DFT results

Formula; Space group; Theory; Remark; Formation energy [eV/atom]
cubic Ti₆In₂O; No. 225; DFT (LDA); doubtful: it includes the strain energy of another functional's geometry; -0.88
tetragonal Ti₃Zn₂Ga; No. 123; PET-MAD-S 1.6 (machine-learned potential); -; -0.34